At the DD-r²SCANH level, germylrubidium in R3m, rhombohedral (on the lattice of CsGeH3) shows a computed smallest direct gap of 3.375 eV.
At the DFT-r2SCAN level, Ti2ZrNi in P4/mmm, tetragonal shows a lowest optical phonon at the zone centre (negative if imaginary) of 130.9 cm⁻¹.
At the DFT-r2SCAN level, PdCu3 in P6_3/mmc, hexagonal shows a formation energy of -0.1 eV/atom.
At the DFT-PBEsol level, TiCuGe in P4/nmm, tetragonal shows a resistivity at 300 K of 14 μΩ cm.
According to HSEsol, scandium antimonide in P6_3/mmc, hexagonal (at 1 GPa) has a computed band gap of 0.0 eV.
At the LC-ωPBE level, RbLi2As in R3m, rhombohedral shows a computed smallest direct gap of 4.839 eV.
At the DFT-r2SCAN level, MgAuCuSn in F-43m, cubic (on the lattice of MgNiCuSn) shows a lowest optical phonon at the zone centre (negative if imaginary) of 116.2 cm⁻¹.
At the MS-B86bl level, Y2TiAl9 in P-3m1, trigonal shows a density of states within about 0.4 eV of the Fermi level of 0.331 states/eV per atom and an energy of mixing from YAl3 and TiAl3 in the Pm-3m structure of 19.85 meV/atom.
According to rVV10, Cd3HgO4 in P2/m has a volume of 14 Å³/atom.
According to DFT-HSE06, Sb4BNAs4 in I-4 has a computed band gap of 0.2 eV.
According to WC, YRuIn5 in P4/mmm, tetragonal has a volume of 22 Å³/atom.
At the rev-vdW-DF2 level, AsSeI in P3m1 (remark: doubtful) shows a mean lattice thermal conductivity at 300 K of 2.755 W/(m K), a lattice thermal conductivity along the c axis at 300 K of 0.947 W/(m K) and a mean lattice thermal conductivity at 300 K with a single isotope of each element of 2.761 W/(m K).
At the DFT-r2SCAN level, Li2AlRhO4 in P2/m, monoclinic (remark: without LO-TO splitting) shows a highest zone-center phonon of 636 cm-1.
At the DFT-HSE06 level, Hf2Pt2S2Te5Se in Cm, monoclinic (remark: doubtful: it relaxed to a cell whose proportions differ from the given one's by over 8%) shows a computed band gap of 0.2 eV.
According to DFT-r2SCAN, MoFe5 in C2/m, monoclinic (on the lattice of MoCr5) (remark: doubtful; without LO-TO splitting) has a highest zone-center phonon of 312 cm-1.
At the DFT-r2SCAN level, Cu2ZnCdV2O8 in C2/m, monoclinic (+4.5% biaxial strain in the (001) plane, other dimensions held) (remark: doubtful: two programs disagree under PBEsol) shows a mean distance to the nearest neighbour of 1.829 Å.